Simulation summary

crystal  system  theory  remark  result
oxygen-deficient antipolar Pbca HfO$_{2}$ with cation fractions of 6.25% Gd and 3.12% Ce compensated by vacancies at 1.56% of the oxygen positions  stress-free, Hf$_{29}$Gd$_{2}$CeO$_{63}$ SQS supercell, one configuration  DFT (LDA)  not checked against measurements  shortest edge of the pseudocubic cell 4.993 Å; middle edge of the pseudocubic cell 5.055 Å; longest edge of the pseudocubic cell 5.199 Å
amorphous In-Ga oxide (In:Ga = 1:1)  O atom (of those within 4 Å) whose 1s level changes most at an O vacancy holding one H (charge +1)  HSE06 ΔSCF on r2SCAN geometries  not checked against measurements; a learned potential made the glass; without the cell's charged background, about 0.2 eV higher per unit of positive charge; some sites include a lasting rearrangement of the glass  core-level O 1s binding-energy shift (relative to its element's mean in the defect-free film, mean over 12 sites) 0.04 eV; core-level O 1s binding-energy shift (relative to its element's mean in the defect-free film, lowest of 12 sites) -0.32 eV; core-level O 1s binding-energy shift (relative to its element's mean in the defect-free film, highest of 12 sites) 0.58 eV
the reaction CH3C(O)2CHC(CH3)O* → CH3C(O)2CHC(CH2)O* + H* on Mo(110)  -  r2SCAN+rVV10//rev-vdW-DF2  the same calculation in rev-vdW-DF2 missed its lab check  activation barrier from the adsorbed reactant 0.43 eV
non-polar orthorhombic (Pbcn) HfO2 with Sr on 3.12% of the cation sites and compensating vacancies on 1.56% of the O sites  clamped to the polar phase's (001) plane at -1% biaxial strain, in its own lowest orientation, one quasi-random Hf31SrO63 cell  r2SCAN+rVV10  -  effective coordination number of Sr 6.0; mean bond length of Sr 2.452 Å; effective coordination number of Hf 5.8; mean bond length of Hf 2.081 Å; effective coordination number of O 2.9; mean bond length of O 2.083 Å